[DFT (r2SCAN)] rhombohedral Zn₂ScSbO₆ (101̄4) surface [R3]: surface energy = 1.4 J/m²